Computed values

4H-SiC [P63mc], Cd on Si's site, 4H polytype, charge +1, spin 3/2, on the hexagonal site of Si, about C3v symmetry, nucleus: C with 4 Si at 1.88 to 1.89 Å, 2.88 Å from the atom with the most spin, mean of 3 alike, the lower in isotropic coupling's size of 2 such by r²SCAN on HSE06 geometries (remark: in a test radical the isotropic part was over 25% off the all-electron value) -> isotropic ¹³C hyperfine coupling constant 4.21 MHz, dipolar ¹³C hyperfine coupling constant T (A∥ = a_iso + 2T) 1.71 MHz
diamond (C), platinum substitutional (Pt_C), charge +1, spin 1/2, about C3v symmetry, nucleus: C with 4 C at 1.50 to 1.56 Å and 1 Pt at 2.52 Å, 1.5 Å from the atom with the most spin, mean of 3 alike by HSE -> isotropic ¹³C hyperfine coupling constant -18.7 MHz, dipolar ¹³C hyperfine coupling constant T (A∥ = a_iso + 2T) 1.03 MHz, Voronoi spin population of the atom -0.001 electrons, s-projected spin magnetization within the atom's PAW sphere -0.003 electrons, integrated p spin density inside the atomic PAW sphere -0.011 electrons